Computed values

[DFT (r2SCAN)] amorphous Ga-Zn oxide (Ga:Zn = 5:1), O atom (bonded to 2 Ga and 1 Zn; 3.44 Å from the defect) at an O vacancy (charge +2; the missing O was bonded to 2 Ga and 1 Zn; nearest metals Ga at 2.0 Å, Ga at 2.1 Å, Zn at 2.5 Å, Ga at 3.6 Å and Zn at 3.7 Å) (remark: such values missed their lab check; a learned potential made the glass): C_Q (e²qQ/h) of ¹⁷O = 5.63 MHz, quadrupolar asymmetry = 0.29
[DFT (PBEsol)] hydroxylated α-cristobalite SiO2(101) (single silanols, 4.9 OH/nm²), band of the Hf-O stretch of O bonded to Ge and Hf (mixed with the skeletal bend at Ge bonded to four O; one mode per cell) at the reacting site after the step Ge-O-H* + Hf(NMe2)4 → Ge-O-Hf(NMe2)3* + HNMe2 (earlier: GeCl4 binds at O-H and loses Cl as HCl, then H2O replaces the grafted group's Cl with OH, releasing HCl (three times)), 1.6 nm² surface cell (remark: the product may have lower forms): mean length of the bonds involved in the stretch = 2.046 Å
[DFT (PBEsol)] a 3-atom Ta cluster on bare RuAl(110), lowest flat-lying form: minimum Ta–Ta distance within the cluster = 3.18 Å, nearest-neighbour distance to surface Ru = 2.29 Å, cluster charge by Bader (QTAIM) partitioning = 0.85 e, Hirshfeld-partitioned net spin moment on the supported cluster = 0.2 μ_B, cluster/support interaction energy with the isolated cluster kept at its adsorbed geometry (positive for attraction) = 19.85 eV
[harmonic transition-state theory on optB88-vdW//rev-vdW-DF2] reaction AlH(CH3)2* → AlH(CH3)* + CH3* on Al-terminated γ-TiAl(110) precovered with 4.4 N(CH3)2 per nm², supercell area of 1.37 nm² (remark: the same calculation in rev-vdW-DF2 missed its lab check on clean surfaces' barriers; the layer rearranges into a higher form than its reference, and a lower one may exist; only an estimate, as no saddle converged; further bonds break past the saddle): log₁₀(k_−1/s⁻¹), reverse step, per site with θ = 1 for each reacting adsorbate, T = 300 °C = -0.6, log₁₀ of the reaction probability per gas-surface collision at 300 °C, without blocking by the layer = -5.2
[transition-state theory on HSE06-D3(BJ)//r2SCAN+rVV10 with a CCSD(T) cluster correction] H-terminated Si(100)-(2×1) with one H per dimer atom, reaction Si-H* + SiH2Me2 → Si-SiHMe2* + H2 (ligand exchange on a hydrogen-ended surface), cell area 1.18 nm² (remark: not checked against measurements): base-10 logarithm of the forward reaction rate (s⁻¹ per vacant site) for the gaseous reactant at 1 Torr and 100 °C = -28.7, base-10 logarithm of the forward reaction rate (s⁻¹ per vacant site) for the gaseous reactant at 1 Torr and 200 °C = -22.1, base-10 logarithm of the forward reaction rate (s⁻¹ per vacant site) for the gaseous reactant at 1 Torr and 300 °C = -17.8, base-10 logarithm of the forward reaction rate (s⁻¹ per vacant site) for the gaseous reactant at 1 Torr and 400 °C = -14.7, base-10 log of the elementary-step rate constant, in s⁻¹, from the adsorbed initial state at 100 °C = -22.1, base-10 log of the elementary-step rate constant, in s⁻¹, from the adsorbed initial state at 200 °C = -14.7
[harmonic transition-state theory on optB88-vdW//rev-vdW-DF2] reaction Al(CH3CH(CH2)CH3)2(MeCp)* → Al(CH3CH(CH2)CH3)2* + (MeCp)* on Al-terminated D023-ZrAl3(110) (remark: the same calculation in rev-vdW-DF2 missed its lab check on barriers): log₁₀ of the forward rate constant kf (s⁻¹) at 200 °C = 12.3, log₁₀ of the forward rate constant kf (s⁻¹) at 300 °C = 12.6, log₁₀ of the forward rate constant kf (s⁻¹) at 400 °C = 12.8, log₁₀(k_−1/s⁻¹), reverse step, per site with θ = 1 for each reacting adsorbate, T = 300 °C = 5.5, log10 of the reaction probability per gas-surface collision at 300 °C = 0.0
[HSE06 (relaxed in HSE06)] oxygen interstitial defect in a-In-Ga-O, In/Ga = 1/5, site hosting a peroxo group at defect charge 0, one O having Ga neighbors at 1.97 and 2.01 Å, its partner Ga at 1.95 Å and In at 2.23 Å (remark: a learned potential made the glass; not checked against measurements, and a related check on crystals missed; one site in one model): ε(2-/-) − Ev = 1.43 eV
[HSE06 ΔSCF on r2SCAN geometries] amorphous phase of In-Ga-Zn-O with 2:1:2 cation stoichiometry, metal with a share of the trapped electrons at interstitial H (charge -1; with two electrons trapped on metals) (remark: not checked against measurements; a learned potential made the glass; most sites may ionize in a larger cell; most sites include a lasting rearrangement of the glass; most sites are probably less stable than at charge +1): 1-standard-deviation spread of the Zn 2p XPS chemical shift over the 13 sites at which that atom is zinc = 0.44 eV
[DFT (PBEsol)] intergranular diffusion of H along the Σ9 (221)[1-10] symmetric tilt boundary in bcc Mo (remark: the same calculation in r2SCAN missed its lab check): excess energy of H on a substitutional site over the most favorable H configuration there = 0.59 eV, relative energy of interstitial H, referenced to the most stable H state there = 0.00 eV
[r2SCAN+rVV10] single NbOI2-type layer of TaOBrI placed with Br at the top and I at the bottom, optimized after seeding polar displacements (remark: it has no polar well): repeat distance along the metal-oxygen chains = 3.852 Å, lattice constant along the halogen-bridged axis = 7.210 Å, dimerization, long minus short halogen-bridged metal–metal distance = 1.192 Å
[r2SCAN with HSE06 band edges] cubic Ga7AlAs8 (F-43m, cubic), titanium substituting for aluminum (TiAl), alloy with ordered site occupancies (remark: such peaks were too low in GaN; this method missed its lab check on levels): luminescence band maximum for radiative capture of an electron by the defect with charge +1 = 0.79 eV
[rev-vdW-DF2 on r2SCAN+rVV10 geometries] hybrid organosilica glass (SiCOH) with CH2 substituted for one in four bridging oxygens (simulation cell Si32C16O48H32), reaction Si-O + CH3OH → Si-OCH3 + H-O of one molecule with one Si-O bond, attack at the Si of one SiO3C1 unit, 1.64 Å bond picked for low saddle-point energy, leaving O shared by 2 Si with a bridging angle of 131° (remark: the same calculation in r2SCAN+rVV10 missed its lab check on reaction energies; the glass is a bond-switching model): ΔEr with respect to the isolated gas molecule and the empty glass host (exothermic if < 0) = 0.34 eV
[hybrid DFT (HSE06)] ZB indium monophosphide, arsenic substituting for indium (AsIn), charge state +1, total spin 1/2, approximate point group Td (-43m): spin population summed over all As atoms = 0.05 electrons, spin population summed over all In atoms = 0.10 electrons, spin population summed over all P atoms = 0.85 electrons
[HISS] α-aluminum(III) oxide (R-3c, rhombohedral), carbon substituting for oxygen (CO), overall spin moment 0 μB when the defect charge is +2, 1 μB when it is +1 (remark: it has rearranged away from the named sites; a lower electronic state was found; one charge is never the lowest (negative U); such values missed their lab check): vertical emission energy for radiative electron capture at charge state +2 = 1.16 eV, vertical electron photoionization energy of the defect in charge state +1 = 8.44 eV, vertical transition energy for radiative hole capture, initial charge state +1 = 1.01 eV, E_abs for hole photoemission to the valence band from q = +2 (vertical) = 8.29 eV
[HSE06 on r2SCAN+rVV10 geometries] t-phase Hf0.5Zr0.5O2 (space group P42/nmc), epitaxially strained to the (101) plane of the polar phase at +3% biaxial strain, in its own lowest-energy orientation, single Hf16Zr16O64 SQS (remark: not checked against measurements; the tetragonal cell is distorted, and is tetragonal only on average): highest occupied level relative to that of the polar Pca2_1 film, aligned at the anions = -0.17 eV, conduction-band-minimum shift from the polar Pca21 film's value, anion-aligned = 0.14 eV
[HSE06 on r2SCAN geometries] gallium zinc oxide (amorphous, 1 Ga per 2 Zn), O atom (bonded to 2 Ga and 2 Zn; to 1 Ga and 2 Zn without the defect; 2.50 Å from the defect) at an O vacancy (charge 0; the missing O was bonded to 2 Ga and 1 Zn; nearest metals Zn at 1.5 Å, Ga at 1.9 Å, Ga at 2.4 Å, Zn at 3.2 Å and Zn at 3.4 Å) (remark: such values missed their lab check; a learned potential made the glass): C_Q (e²qQ/h) of ¹⁷O = -4.04 MHz
[LAK on r2SCAN geometries] SiGe (F-43m) with Mg on 6.25% of the Si sites (1.5×10²¹ cm⁻³), ordered alloy, periodic array of neutral dopants, at the undoped r2SCAN lattice, no spin-orbit coupling (remark: the same calculation in HSE06 missed its lab check): calculated host band gap change from the same number of free holes alone (jellium countercharge, no dopant atoms) = 0.059 eV, optical mass of the pristine host at the same hole density with compensating jellium = 0.410 m_0, bare plasma frequency ωp of the pristine host at equal hole density in a uniform neutralising background = 3.14 eV
[LAK ΔSCF on r2SCAN geometries] indium gallium oxide (amorphous, 3 In per 1 Ga), hydroxyl's O at interstitial H (charge -1; with two electrons trapped on metals) (remark: a learned potential made the glass; without the cell's charged background, about 0.2 eV higher per unit of positive charge; most sites may ionize in a larger cell; some sites aren't minima in HSE06; some sites include a lasting rearrangement of the glass; most sites are probably less stable than at charge +1): O 1s core-level shift (CLS) averaged over 32 sites and referenced to the mean O binding energy in the defect-free film = 1.10 eV, minimum ΔEB(O 1s) over 32 sites, referenced to the mean for O in the defect-free film = 0.40 eV, ΔBE(O 1s) relative to the O mean in the defect-free film (max of 32 sites) = 2.09 eV, average O 1s binding energy shift of the 13 O atoms coordinated by 2 In, with respect to the O average in the defect-free film = 1.03 eV, chemical shift of the O 1s binding energy with respect to its average in the defect-free film, averaged over the 5 O atoms bound to 2 In and 1 Ga = 1.39 eV, average O 1s binding energy shift of the 9 O atoms coordinated by 3 In, with respect to the O average in the defect-free film = 1.07 eV
[PBEsol on r2SCAN geometries] orthorhombic rhodium monosilicide (Pnma, orthorhombic), tantalum substituting for rhodium (TaRh), chemical-potential range limited by precipitation of the pure elements or by vacancies forming spontaneously, without other compounds as competing phases (remark: not checked against measurements; may not be converged with the cell's size): heat of solution of bulk tantalum at the Rh-rich limit = 2.07 eV, heat of solution of bulk tantalum at the Si-rich limit = 0.30 eV
[rev-vdW-DF2] Al(CH3)2Cl* → Al(CH3)Cl* + CH3* on Al3Ta(110) with Al termination and a N(CH3)2 precoverage of 3.6 per nm², supercell area of 1.4 nm² (remark: this method missed its lab check on clean surfaces' barriers; the layer rearranges into a higher form than its reference, and a lower one may exist; the clean surface was searched harder than the layer; the clean surface's value is doubtful): coverage-induced shift of the transition-state energy from its clean-surface value, both relative to the gas phase = 1.00 eV
[DFT (PBEsol)] hydroxylated monoclinic HfO2(001), with 7.6 bridging OH per nm², band of the antisymmetric Hf-O stretch of O bonded to three Hf (the 2nd highest in wavenumber of 3 such; one mode per cell) at the reacting site after the step O-H* + O-HfCl3* → (O)2HfCl2* + HCl (earlier: HfCl4 binds at O-H and loses Cl as HCl; one surface proton had also moved), 1.1 nm² cell (remark: such values missed their lab check in r2SCAN+rVV10; the product may have lower forms): harm. freq. = 623 cm-1
[ωB97M-V/SMD//B3LYP-D4] the aqueous cleavage of the In-O bond of In(OH)2(H2O)-OIn(OH)2(H2O) (a cluster model of In2O3) by F⁻, 3 further explicit waters, etchant at 1 mol/L, a path on which the metal first binds the new group (remark: this method missed its lab check; the change with temperature is unreliable; the metal has fewer neighbors than in many solids, so may react far more easily than its film; the metal may hold too few waters; ωB97M-V's barriers on metals are below measured ones; forms with a further bridge, which can be much lower, were left out): largest free energy barrier at 80 °C measured from the reactants or any preceding minimum = 39.2 kJ mol⁻¹, log10 k (Eyring, per bond, k in s⁻¹, 80 °C, 1 M etchant) = 7.1
[scalar-relativistic Hartree-Fock] isolated neutral Lu–Re atom pair, lowest-energy state found, with respect to the isolated atoms (remark: not checked against measurements): interaction energy ΔE_int at 0.4 Å = 10119.0 eV, interaction energy ΔE_int at 0.45 Å = 7056.9 eV, interaction energy ΔE_int at 0.5 Å = 4963.4 eV, interaction energy ΔE_int at 0.6 Å = 2520.9 eV, interaction energy ΔE_int at 0.7 Å = 1348.5 eV, interaction energy ΔE_int at 0.8 Å = 760.2 eV
[DFT (r2SCAN)] H at an interstitial site in amorphous In-Ga-Sn oxide (In:Ga:Sn = 4:1:1 at. ratio), EF at the CBM, referenced to ½H2 (remark: a learned potential made the glass; not checked against measurements): standard deviation of the formation energy over sites, charge state +1 = 0.22 eV, formation energy standard deviation across sites (charge -1, -1 state restricted to the hydride) = 0.39 eV
[hybrid DFT (HSE06)] an O vacancy with added F near the interface of Al-doped HfO2/SiO2 on Si(001), 0.5 Å into the amorphous SiO2 from interface 2, the first interface of SiO2 with HfO2 (remark: one site in one model; the passivant doesn't stay bonded at the defect; includes a wider rearrangement of the stack; this method missed its lab check): trap energy ET − EV for the +1/-1 transition, referenced to the Si valence band = 0.44 eV
[ωB97M-V//ωB97X-D3(BJ)] the gas-phase oxidative addition PtCl2(CO) + Cl2 → PtCl4(CO) (remark: this method missed its lab check on transition metals' reaction enthalpies): ΔHr(T = 298 K) = -39.3 kJ mol⁻¹, reaction Gibbs energy ΔrG at 100 °C and 1 bar = 16.8 kJ mol⁻¹, reaction Gibbs energy ΔrG at 200 °C and 1 bar = 32.1 kJ mol⁻¹, reaction Gibbs energy ΔrG at 300 °C and 1 bar = 47.2 kJ mol⁻¹, reaction Gibbs energy ΔrG at 400 °C and 1 bar = 62.2 kJ mol⁻¹
[r2SCAN+rVV10] (111) surface of platinum with 25% of its fcc hollows occupied by oxygen in a 2×2 superstructure, C atom (in C9H15Pt; bonded to 3 H and Pt; 4.4 Å above the adsorbate-free surface's top heavy atom; one of 2 alike) of the adsorbed product of the step Pt(MeCp)Me3 → C9H15Pt* + H* (Pt(MeCp)Me3 dissociates at a C-H bond of the ring's methyl), surface coverage 0.94 nm⁻² (remark: the program warned about the relaxation's electronic state; the product may have lower forms): r(C-H) = 1.09 Å, r(C-Pt) = 2.05 Å
[r2SCAN with a full core hole] amorphous In-Zn oxide (In:Zn = 5:1), O atom (neighbours In at 2.04 Å (which has 6 O), In at 2.09 Å (6 O), In at 2.09 Å (5 O)), defect-free, quenched sample 5, 1 eV broadening, energy scale calibrated to ZnO's measured peak (remark: not checked against measurements; a learned potential made the glass): O K-edge absorption intensity at the top of peak 1 of 4 (as a cross section) = 0.94 Mb, oxygen K-edge photoabsorption cross section at peak 2 of 4 = 0.72 Mb, σ_abs at the 3rd of 4 O K-edge peaks = 0.71 Mb, peak absorption cross section σ_peak at the oxygen K edge (4th peak out of 4) = 0.51 Mb
[DFT (r2SCAN)] Mn on a Si site at the Si-terminated NiSi2(111)/Ti-terminated TiN(111) coincidence interface, solute at an Si site, 2.6 Å from the interface plane, 0.88 nm² of interface per solute atom, matching 7:12 surface unit cells, rotated 10.9°, TiN at -2.8% and -2.8% strain (remark: not checked against measurements; an idealized interface, with no sites tried inside the TiN): ΔE_seg from a substitutional site in bulk NiSi2 (negative = attractive) = 0.38 eV
[LAK with a full core hole on r2SCAN geometries] amorphous Ga-Zn oxide (Ga:Zn = 1:5), O atom (neighbours Zn at 1.84 Å (which has 3 O), Zn at 1.89 Å (4 O), Zn at 1.94 Å (4 O); 2.89 Å from the defect) at an O vacancy (charge 0; the missing O was bonded to 1 Ga and 2 Zn; nearest metals Ga at 1.6 Å, Zn at 1.7 Å, Zn at 2.4 Å, Zn at 2.8 Å and Zn at 2.8 Å), 1 eV broadening, energy scale calibrated to ZnO's measured peak (remark: such values missed their lab check; a learned potential made the glass): O K-edge absorption onset at a cross section of 0.25 Mb = 531.12 eV, O K-edge XAS centroid (528–548 eV) = 538.45 eV, O K-edge XAS peak position (1st of 2 peaks) = 533.3 eV, energy of the 2nd of 2 peaks in the O K-edge XANES = 536.5 eV
[HSE06 ΔSCF] SiO2 layer on the (110) surface of silicon, O atom (bonded to 2 Si at 1.62 Å with an angle of 132°; 3.3 Å from the defect's centre; 2.5 Å into the amorphous SiO2 from the interface) at a Si dangling bond (backed by three Si, a centre of the Pb family) with added F (charge 0; 0.1 Å into the Si from the interface) in a stack (remark: atoms' shifts narrowly missed their lab check; one small model of the interface): EB(O 1s, with defect) − EB(O 1s, same atom without defect) = -0.08 eV
[LAK on r2SCAN geometries] indium zinc oxide (amorphous, 2 In per 1 Zn), O atom (bonded to 2 In and 1 Zn; 3.54 Å from the defect) at interstitial H (charge -1; as a hydroxyl; nearest metals Zn at 2.4 Å, In at 2.8 Å, In at 2.9 Å, In at 3.0 Å and In at 3.1 Å) (remark: such values missed their lab check; a learned potential made the glass; metals trap two of the electrons, and in HSE06 such forms are almost never as stable as charge +1): C_Q (e²qQ/h) of ¹⁷O = -3.07 MHz